Simulation summary

ordered GaP0.4As0.2Sb0.4 (space group R3m) by r2SCAN -> atomic volume 24.1 Å3/atom
TiTaMo2 (space group Pmmm) by HSE06 -> atomic volume 16.1 Å3/atom
ordered Cs0.5RbK0.5S (space group P-4m2) by PBEsol+D3(BJ) -> atomic volume 35.8 Å3/atom
LaCuGa2Al4 (space group P4/mmm) by HSE06 -> atomic volume 18.7 Å3/atom
SrCaBiI (space group R3m) by PBEsol -> atomic volume 36.9 Å3/atom
ScReNi4 (space group F-43m) by HSE06 -> atomic volume 12.8 Å3/atom
NiCu4 (space group I4/m) by r2SCAN -> atomic volume 11.2 Å3/atom
CdCu2Zn4 (space group I4/mmm) by vdW-DF2 -> atomic volume 17.6 Å3/atom